First-principles data

tetragonal spinel iron chromite was studied in r2SCAN+U, where its net spin moment equals 0.3 Bohr magnetons per atom. In the lab, FeCr2O4 (spinel, Fd-3m) shows a saturation moment per atom of 0.11 μB.
Within r²SCAN, orthorhombic barium orthotitanate [Ama2] is found to have a theoretical energy gap of 4.2 eV.